Computed values

Compound & System & Theory & Remark & Formation energy E$_{f}$ with E$_{F}$ set by the electrode (Si and hcp Hf references) [eV] \\
\hline
Si at Hf's lattice site in an m-HfO$_{2}$(001) stack between TiN(111) electrodes & 2.4 Å from the outermost electrode plane at interface 1, site bonded to 6 O, 6.3×10¹³ cm⁻² & r²SCAN & one site in one model; the defect moves or rebonds away from this site; not checked against measurements & 3.23 \\